Simulation summary

HSE06 ΔSCF on r2SCAN geometries run on InGaZnO4 in No. 10, aluminum substituting for zinc paired with nitrogen substituting for oxygen, Ga and Zn ordered in rows, charge 0, on the O site with 2 Ga at 1.89 to 1.90 Å and 2 Zn at 1.99 to 2.34 Å, atom: Al with 4 O at 1.82 to 1.93 Å and 1 N at 1.99 Å, part of the defect (remark: such values missed their lab check, which had only other elements) finished: Al 2p binding energy minus that of aluminum substituting for gallium in charge state 0 = -0.24 eV
r2SCAN+rVV10 run on a-SiO2 slab with 4.1 surface OH per nm², reaction [C2H3O2]* + HfCpCl3 → Cl* + [C2H3O2]Hf(C5H5)Cl2 (HfCpCl3 = trichloro(cyclopentadienyl)hafnium) at a full inhibitor layer of acetic acid (bound by AcOH + OH* → C2H3O2* + H2O; 3.4 per nm²), simulation cell cross-section 1.45 nm² (remark: not checked against measurements; one patch of a glass that a learned potential made; the slab has a lower form) finished: reaction energy to the adsorbed products, relative to the separated reactants = -0.79 eV, net reaction energy with reactants and products at infinite separation = 0.24 eV